Computed values

formula; space group; theory; remark; highest phonon wavenumber at q = 0 (without LO–TO splitting) [cm⁻¹]
Nb3Al5As; C2; PBEsol; without LO-TO splitting; 359
Zr3C; No. 71; PBEsol; without LO-TO splitting; 584